silanol-terminated alpha-cristobalite SiO2 (101) surface, 4.9 OH nm⁻², all single silanols, etch step (*NH)(*O)2SiF + H(g) → (*O)2SiHF + *NH• (H• breaking the Si-N back bond, from the Si side; NH in place of one of the site's O neighbours), 1.63 nm² supercell | r²SCAN+rVV10 (remark: the saddle may be that of another motion) | Si-H distance at the transition state (a bond that the reaction forms): 1.45 Å | Si-N distance at the transition state (a bond that the reaction breaks): 3.06 Å | lower bound on the transition state's imaginary frequency: 46 cm-1
Si(111) with every top Si atom bearing a single H, etch step (*Si)SiHF2 → *SiH + SiF2(g) (SiF2 leaving), 1.15 nm² supercell | r²SCAN+rVV10 | Si-H distance at the transition state (a bond that the reaction forms): 1.78 Å | Si-H distance at the transition state (a bond that the reaction breaks): 1.71 Å | Si-Si distance at the transition state (a bond that the reaction breaks): 2.34 Å | lower bound on the transition state's imaginary frequency: 365 cm-1